cubic GaAs (gallium arsenide) (F-43m, cubic), substitutional Sn on the Ga site at the As-core undissociated 60° dislocation, Burgers vector 1/2⟨110⟩, line along ⟨110⟩, glide plane (111), core structure: glide set, with a 5/7 ring and a single period, one defect per 16.0 Å of line
functional: r2SCAN
distance between tin and its closest atom in the bulk, charge +1: 2.60 Å
Löwdin charge of Sn in the bulk, charge state +1: 0.50 e